{"formula": "KLi3AgNBr2", "sg": "R3m", "xc": "r2SCAN+SOC", "remark": "doubtful: it includes the strain energy of another functional's geometry", "energy of mixing from KLi4NBr2 and KAg4NBr2 in the R-3m structure [meV/atom]": -37.9}